DFT results

Compound & System & Theory & Remark & Base-10 logarithm of the gas permeability of that cell in mol/(m·s·Pa) at 25 °C in the dilute limit & Base-10 logarithm of the gas permeability of that cell in mol/(m·s·Pa) at 200 °C in the dilute limit & Base-10 logarithm of the gas permeability of that cell in mol/(m·s·Pa) at 400 °C in the dilute limit \\
\hline
amorphous Y2O3 & one N2 molecule, at one cell's bottleneck, in a ring of 4 Y and 4 O atoms, centred 1.33 Å from the nearest atom of the undisturbed glass, closest contact N to O 2.00 Å & transition-state theory on r²SCAN+rVV10 & not checked against measurements; a learned potential made the glass; bonds of the glass change; the gas is partly an ion, which semilocal DFT favours; a lower path may be missing; uncertain by an order of magnitude or more; a real film may be far more permeable & -77.0 & -54.4 & -42.9 \\